Calculated properties

Q: What does r2SCAN meta-GGA give for Sn on In's site next to a vacancy of In in bixbyite In2O3 in Ia-3 (on the In site with 6 O neighbours at a mean 2.18 Å and the In site with 6 O neighbours at a mean 2.19 Å, net spin 1 μB at charge -1 and 0 μB at charge -2, in a metastable form at charge -2) (remark: one charge is never the lowest (negative U); the host also self-traps holes; such barriers missed their lab check, and real ones can be far lower)?
A: The Eb (Marcus), hole capture, q = -2 is 0.09 eV.

Task: estimate the DD-r2SCAN result for the hydrogen-oxygen pair (H_i–O_i) in baddeleyite-type hafnium(IV) oxide (net magnetization 1 μB (q = +2), 0 μB (q = +1), metastable geometry for q = +2) (remark: the pair isn't bound at some charges; the carrier changes its orbital on the way; one charge is only metastable; the host also self-traps holes; such barriers missed their lab check, and real ones can be far lower).
Answer: Eb (Marcus), hole capture, q = +1 0.07 eV

Q: What does r2SCAN meta-GGA give for yttrium at a substitutional site in diamond (carbon) (μ_tot(q = +1) = 0 μB, μ_tot(q = 0) = 1 μB) (remark: the spin is unsure; may be a broken-symmetry spin state; such barriers missed their lab check, and real ones can be far lower)?
A: The Eb (Marcus), hole capture, q = 0 is 1.28 eV.

Q: What does HISS give for Pd on Sn's site in rutile SnO2 in P42/mnm (net spin 0 μB at charge 0 and 1 μB at charge -1) (remark: the carrier changes its orbital on the way; such barriers missed their lab check, and real ones can be far lower)?
A: The Marcus electron-capture barrier, q = 0 is 0.02 eV, the hole capture barrier Eb (classical, CCD, initial charge state q = -1) is 0.94 eV and the Eb (Marcus), hole capture, q = -1 is 0.76 eV.